3C-silicon carbide (F-43m, no. 216), +3% (111) biaxial strain
functional: GGA-PBE
hole effective mass mh* harmonically averaged over directions: 0.504 mₑ
E_strained − E_unstrained: 31.06 meV per atom
mean biaxial stress (tension positive): 15.12 GPa
measured: unstrained SiC (3C, F-43m): hole mass 0.45 m_e

TiWO5 (I4mm)
functional: GW (G0W0@PBEsol)
calculated Eg: 2.0 eV

TiCo6Ge6 (P6/mmm, no. 191)
functional: DFT-LDA
volume: 12 Å3/atom

MgSc2O4 (Fd-3m)
functional: PET-MAD-S 1.6+D3(BJ) (machine-learned potential)
volume: 12 Å3/atom

HfZr4TiN6 (Pm)
functional: AM05
DOS near EF (about ±0.4 eV): 0.334 states/eV per atom

HfMo5N6 (C2/m, no. 12)
functional: GGA-PBE
DOS near EF (about ±0.4 eV): 0.380 states/eV per atom

SnGeSiS6 (Cc, no. 9)
functional: r²SCAN
density: 3.091 g/cm3
mean nearest-neighbour (NN) spacing: 2.195 Å
unit-cell edge length a: 12.89 Å
unit-cell parameter b: 12.91 Å
c-axis lattice parameter: 5.927 Å
conventional unit-cell parameter β: 116.2 °

FeNi3B4 (Pm), +1.8% shear strain between [010] and [001]
functional: GGA-PBEsol
DOS(EF): 0.428 states/eV per atom
spin polarisation near the Fermi level: -8.38 %
highest spin magnetic moment among all atomic sites: 0.577 μ_B
E_strained − E_unstrained: 1.259 meV per atom
shear component of the stress tensor: 2.872 GPa

SrRuS3 (Pm-3m, no. 221)
functional: SevenNet-l3i5 (machine-learned potential)
remark: without LO-TO splitting
maximum zone-center phonon frequency (no LO-TO splitting): 258 cm^-1

Ni2Zn2BiAs (P4mm)
functional: SevenNet-l3i5 (machine-learned potential)
remark: doubtful: it relaxed to a cell whose proportions differ from the given one's by over 8%
minimum optical phonon frequency ω_min at the Γ point (imaginary modes negative): 52.06 cm^-1

ordered In0.75Al0.25N (P3m1, no. 156)
functional: GGA-PBE
volume: 15 Å3/atom

Ga2AlAs3 (P3m1)
functional: GFN1-xTB (tight binding)
single-crystal elastic constant C44: 25.21 GPa